## Rb5SrNbP4 in Cc
r²SCAN+rVV10 results
effective electron mass at 2° to the c direction: 1.8 mₑ
electron effective mass along the b axis: 4.2 mₑ
electron effective mass m* along a direction tilted 2° from the reciprocal axis a*: 10 mₑ

## AgAuF3 in P21/c
DFT (r2SCAN) results
effective mass of electrons at an angle of 16° to [101]: 1.1 mₑ
effective mass of electrons at an angle of 24° to [10−1]: 2.8 mₑ
electron effective mass along the b axis: 2.9 mₑ

## C10H14ClNO3 in P2_1
r²SCAN+rVV10 results
electron effective mass along the b axis: 8.2 mₑ
electron effective mass in a direction tilted 6 degrees from the a axis: 38 mₑ

## Na2InPuF8 in Pmmm
DFT (r2SCAN) results
electron mass parallel to the a-axis: 5.4 mₑ
electron effective mass along the b axis: 9.5 mₑ

## 1212-type TlSr2YCu2O7
DFT (r2SCAN) results
effective mass of electrons in the (001) plane: 0.72 mₑ

## Ca3Th2PuN6 in C2/m
DFT (r2SCAN) results
electron effective mass m* along a direction tilted 8° from the reciprocal axis a*: 5.7 mₑ
electron effective mass along the b axis: 9.4 mₑ
effective electron mass at 8° to the c direction: 16 mₑ

## KAgScBr6 in C2
r²SCAN+rVV10 results
electron effective mass along the b axis: 2.5 mₑ
effective electron mass at 2° to the c direction: 12 mₑ

## Fe3Pa(BO3)4 in P1
r²SCAN+U results
m_e* at 20° from b: 39 mₑ

## H3O2 in C2/c
r²SCAN+rVV10 results
m_e*[001]: 0.50 mₑ
effective mass of electrons normal to the (100) plane: 6.3 mₑ

## GeP2S6 in R3
r²SCAN+rVV10 results
effective mass of electrons in the (001) plane: 0.44 mₑ
m_e*[001]: 0.59 mₑ

## Rb3Fe2Cl9 in P-3m1
r²SCAN+U+rVV10 results
effective mass of electrons in the (001) plane: 2.2 mₑ
m_e*[001]: 16 mₑ

## Cr2PaIO8 in Cmmm
DFT (r2SCAN) results
electron effective mass along the b axis: 0.36 mₑ
m_e*[001]: 2.1 mₑ
electron mass parallel to the a-axis: 12 mₑ

## La3BiS6 in Cmc2_1
r²SCAN+rVV10 results
electron effective mass along the b axis: 0.82 mₑ
electron mass parallel to the a-axis: 0.98 mₑ
m_e*[001]: 2.4 mₑ

## BiTi2TaO8 in C2/m
DFT (r2SCAN) results
electron effective mass along the b axis: 2.2 mₑ
electron effective mass in a direction tilted 14 degrees from the a axis: 2.8 mₑ
electron effective mass at 14° from c*: 3.2 mₑ

## Bi2Se2IBr in P3m1
r²SCAN+rVV10 results
effective mass of electrons in the (001) plane: 0.31 mₑ
m_e*[001]: 11 mₑ

## Sr3Sc4O9 in R3
DFT (r2SCAN) results
effective mass of electrons in the (001) plane: 2.0 mₑ
m_e*[001]: 1.5 mₑ

## Mn2HfTiO6 in R3
r²SCAN+U results
effective mass of electrons in the (001) plane: 5.0 mₑ
m_e*[001]: 4.1 mₑ

## KFe2VCl8 in P-1
r²SCAN+U+rVV10 results
electron effective mass in a direction tilted 13 degrees from the a axis: 12 mₑ
conduction-band effective mass 13° off the ac-plane normal: 36 mₑ

## GeIBr in P3m1
r²SCAN+rVV10 results
effective mass of electrons in the (001) plane: 0.28 mₑ
m_e*[001]: 1.4 mₑ

## CeBiFe2O6 in Pc
r²SCAN+U results
effective electron mass at 12° to the c direction: 8.2 mₑ
electron effective mass along the b axis: 10 mₑ
electron effective mass m* along a direction tilted 12° from the reciprocal axis a*: 12 mₑ

## Sr3Ce2PuAs6 in C2/m
r²SCAN+rVV10 results
electron effective mass along the b axis: 24 mₑ
effective mass of electrons at an angle of 3° to [101]: 49 mₑ

## K2Li2ZrSe4 in C2/m
DFT (r2SCAN) results
electron effective mass along the b axis: 0.26 mₑ
m_e*[001]: 0.73 mₑ

## EuBi2O4Cl in P4/mmm
DFT (r2SCAN) results
effective mass of electrons in the (001) plane: 17 mₑ
m_e*[001]: 47 mₑ

## Hf2ON2 in P1
DFT (r2SCAN) results
effective mass of electrons at an angle of 14° to [10−1]: 0.60 mₑ
conduction-band effective mass 14° off the ac-plane normal: 0.69 mₑ
effective mass of electrons at an angle of 9° to [101]: 0.83 mₑ